Computed values

The reaction Ge2H6(g) → Ge2H5* + H* (dissociative adsorption) at neighbouring atoms of two dimers in one row (bare Si and bare Si) on clean Si(001)-(2×1) surface (2.36 nm² cell) was studied in transition-state theory on RPBE//r2SCAN+rVV10 (remark: r2SCAN+rVV10 missed its lab check on barriers), where its log10 of the number of barrier crossings per second per free site from the gas at 1 Torr, 400 °C equals -0.9, its log10 of the number of barrier crossings per second per free site from the gas at 1 Torr, 600 °C equals -0.4, its log10 of the number of barrier crossings per second per free site from the gas at 1 Torr, 800 °C equals -0.1 and its log10 of the number of barrier crossings per second per free site from the gas at 1 Torr, 1000 °C equals 0.1.